DFT results

Compound, Space group, System, Functional, Remark, Result
hexagonal NiKSb, "P63/mmc, #194", -, r2SCAN+rVV10, -, V/N 27.6 Å³ per atom
tetragonal Sc3As2, "P4/mbm, #127", -, DFT (r2SCAN), the magnetic order is undecided, magnetic moment 0.17 μB/atom
rhombohedral SrNaSe2, "R-3m, #166", spin-paired calculation, DFT (r2SCAN), -, V/N 28.4 Å³ per atom
monoclinic YNaSe2, "C2/m, #12", -, DFT (r2SCAN), -, magnetic moment 0.00 μB/atom
Cs3W2Br9, R3m, -, r2SCAN+rVV10, -, largest site-resolved magnetic moment 1.30 μB; μ_0M 0.00 T; energetic preference for ferromagnetism over the lowest-lying alternative ordering -147 meV per magnetic atom
Li4Ba3Sn2N6, C2/m, -, r2SCANh, -, V/N 15.6 Å³ per atom
hexagonal CdTi2C, "P63/mmc, #194", -, DFT (r2SCAN), -, volumetric mass density 6.13 g/cm³; E_compound − E_competing phases 14 meV per atom; energy of cohesion 5.14 eV atom⁻¹; DOS at the Fermi level 0.46 per eV per atom
cubic CoNi2Se4, "Fd-3m, #227", -, DFT (r2SCAN), -, magnetic moment 0.08 μB/atom